At the r²SCAN+SOC level, tin-site gallium (GaSn) (site 1 of 2) in a sheet of Sn3Se4 (1 out of 12) (remark: doubtful: the cells may differ in a second way, such as a distortion that only some of them made, so their differences needn't come from the stated change) shows an energy of substitution of -0.5 eV.